Computed values

(110) CuBr, top Cu atom (originally bonded to 3 Br) carrying 1 NH3, 1.78 nm² surface cell by r2SCAN+rVV10 (remark: the whole slab distorted, so it may not be the real surface) => Bader charge q of the copper atom 0.57 e, total ligand charge from Bader analysis 0.11 e, outward displacement of the Cu atom 0.75 Å, smallest bond length linking the copper atom to the surface 2.45 Å, number of bonds anchoring the copper atom to the surface that remain 3